Computed values

GGA-PBEsol predicts that Ga₃La₄Si₅ in No. 8 has an energy of formation of -0.74 eV/atom.

revPBE0+SOC gives TiMgF₆ in No. 148 a lowest optical phonon at the zone centre (negative if imaginary) of 39.67 cm⁻¹.

PET-OMAD-S (machine-learned potential) gives IrTiGe in No. 194 a volume of 14.5 Å³/atom.

PET-OMat-S (machine-learned potential) gives Rh3Mg2In in P4/mmm a bulk modulus of 122 GPa.

TM gives FeAg₂SiS₄ in No. 42 (remark: doubtful) a hole mass (harmonic mean over directions) of 4.147 m_e.

GGA-PBEsol predicts that AlLuO₃ in No. 11 has a volume of 12.6 Å³/atom.

vdW-DF-C09 predicts that SnZnCuTi in No. 47 has a lowest optical phonon at the zone centre (negative if imaginary) of 92.60 cm⁻¹.

r²SCAN gives PbSn₄ in No. 87 a density of 8.027 g/cm³, a mean distance to the nearest neighbour of 3.347 Å, a lattice constant a of 7.699 Å, a lattice constant c of 4.761 Å and a mean distance from the Sn site to its 12 nearest neighbours of 3.413 Å.

GGA-PBEsol predicts that NaBiZr2O6 in Imm2 has a volume of 13.3 Å³/atom.

BEEF-vdW gives Ga2Sc2AlN5 in R3m a volume of 10.2 Å³/atom.

DFT-LDA gives Ge₂Si in No. 156 ((0001) biaxial strain, ε∥ = -2.25%, ε⊥ = 0) an energy relative to the unstrained cell of 15.18 meV/atom and a mean in-plane stress, positive in tension of -5.270 GPa.

WC gives RbKNaTiOF5 in Imm2 a hole mass (harmonic mean over directions) of 3.910 m_e.

HSE predicts that Sb₂Te₅ in No. 43 has a calculated smallest direct gap of 1.312 eV.

GW (G0W0 from HSE06) predicts that InB₄PSb₄ in No. 82 has a calculated band gap of 1.38 eV.

MS-B86bl gives MgMn₄Nb in No. 216 (remark: doubtful) a volume of 12.9 Å³/atom.

GGA-PBEsol predicts that SrBa₂F₆ in No. 71 has a volume of 18.1 Å³/atom.

rVV10 gives GaNaSTe in No. 164 a lowest optical phonon at the zone centre (negative if imaginary) of -28.22 cm⁻¹.

r²SCAN gives InAl3N4 in R3m (+2.4% biaxial strain in the (0001) plane) a volume of 12.1 Å³/atom.

PBEsol+DMFT gives RuHf₂N in No. 71 a largest lasting moment of a d shell in the paramagnet of 0.108 μB, a largest instantaneous moment of a d shell of 1.514 μB and a mass enhancement of the quasiparticles of 1.075.

HSE predicts that ZnCuY₄ in No. 123 has a calculated band gap of 0.00 eV.

HSE gives SnInSb in No. 186 a bulk modulus of 37 GPa.

HSE predicts that Ga₄PBiSb₂ in No. 160 (remark: doubtful: it includes the strain energy of another functional's geometry) has an energy of formation of -0.19 eV/atom.

r²SCAN predicts that Bi₂Hf₃ in No. 166 has a volume of 25.1 Å³/atom.

MS1 gives NbAl5 in R-3c a volume of 16.3 Å³/atom.

r²SCAN gives Pd3Zn2Al in Cmmm a density of states within about 0.2 eV of the Fermi level of 0.357 states/eV per atom.

GGA-PBEsol gives Sc₂O₃ in No. 12 a static permittivity of 20.2. In experiments on Sc2O3 (phase not stated), the static permittivity is 14 (single crystal, 298 K, 50 Hz to 50 kHz).

r²SCAN+rVV10 gives ordered MgS₀.₈Se₀.₂ in No. 139 a hole mass (harmonic mean over directions) of 0.505 m_e.

HSE predicts that Ga₃Cu₂La in No. 191 (+1.6% isotropic strain within the (101̄0) plane) has a density of states within about 0.2 eV of the Fermi level of 0.239 states/eV per atom, an energy relative to the unstrained cell of 4.371 meV/atom and a mean in-plane stress, positive in tension of 2.575 GPa.

MS0 gives ZrHfN₂O in No. 107 an energy of formation of -2.35 eV/atom.

PET-OMAD-S (machine-learned potential) gives CdAlBiTe in R3m an energy of formation of -0.14 eV/atom.

GGA-PBEsol predicts that wurtzite BeO (-2% isotropic strain within the (101̄0) plane) has an energy relative to the unstrained cell of 9.079 meV/atom and a mean in-plane stress, positive in tension of -10.43 GPa.

r²SCAN+D3(BJ)+SOC predicts that AlWNb₆ in No. 200 has a density of states within about 0.2 eV of the Fermi level of 0.731 states/eV per atom.